We ran RPBE//rev-vdW-DF2 on the elementary step CHCHCHCHCH* + * → CHCHCCHCH* + H* on Rh(100) (remark: not checked against measurements) and found that its ΔE of reaction with adsorbates at infinite separation is -0.39 eV.

When formation of cyclo[CCCH2CH2CCCH2CH]* and O* from cyclo[C(O)CCH2CHCCCH2CH2]* on the Ir(100) facet is calculated with optB88-vdW//rev-vdW-DF2 (remark: not checked against measurements), the ΔE of reaction with adsorbates at infinite separation is 0.07 eV.